Calculated properties

Cu self-diffusion along the Σ5 (001) twist grain boundary in fcc Cu was studied in DFT-PBEsol (remark: the same calculation in r2SCAN missed its lab check), where its total activation energy for diffusion along [310] equals 0.85 eV, its total activation energy for diffusion along [-130] equals 0.87 eV and its change in diffusion activation energy from bulk to boundary (direction of lowest activation energy) equals -1.22 eV. Within r2SCAN+rVV10, Rh self-diffusion in bulk Rh (remark: the same calculation in r2SCAN missed its lab check) is found to have an Arrhenius activation energy for diffusion, including any point-defect formation term of 3.94 eV.